Simulation summary

compound & symmetry & theory & result \\
\hline
monoclinic BaRh$_2$Si$_9$ & C2/c & r2SCAN meta-GGA & rigidity modulus 78.9 GPa; E 194 GPa; lateral contraction ratio ν 0.23; crystallographic density D$_x$ 4.75 g/cm^3; bulk modulus B 119 GPa; universal anisotropy index (5G_V/G$_R$ + K$_V$/K$_R$ − 6) 0.03 \\
rhombohedral TlBe$_2$PuF$_8$ & R-3 & r2SCAN meta-GGA & abs(m$_{spin}$) on Pu (SOC) 4.29 Bohr magnetons; total spin moment M$_{spin}$ with spin–orbit coupling (SOC) 4.88 μB per formula unit \\
triclinic C$_{24}$H$_{32}$Br$_2$N$_4$O$_6$ & P-1 & r²SCAN+rVV10 shifted to the HSE06 gap & n$_∞$ 1.72; ε$_{inf}$ 2.95; n(589 nm) 1.76; optical birefringence (λ → ∞) 0.353; optical anisotropy Δn (589 nm) 0.403; Abbe number 25 \\
monoclinic K$_2$LiInMo$_3$O$_{12}$ & P2$_1$ & r2SCAN meta-GGA & closest Mo–O contact distance 1.73 Å; closest Li–O contact distance 2.00 Å; closest In–O contact distance 2.13 Å; closest K–O contact distance 2.66 Å \\